DFT results

1. Si replacing C near the SiO2/4H-SiC interfaces on both polar faces (model 3), distance 0.5 Å into the 4H-SiC layer from interface 2, 4H-SiC C-face (000-1) / SiO2, site with 4 bonds to Si: hybrid DFT (HSE06) (remark: one site in one model) M_tot (spin) for charge state 0 0.00 μB, nearest-neighbour distance of the Si atom (Si–O), q = 0 1.632 angstrom, IAO charge of the Si atom, charge state 0 0.41 e
2. F/1H-WS2 (one F atom, free-standing monolayer, one top-side V_S), saddle-point configuration for penetration: rev-vdW-DF2 on r2SCAN+rVV10 geometries (remark: bonds of the sheet break open) net spin moment 1 μB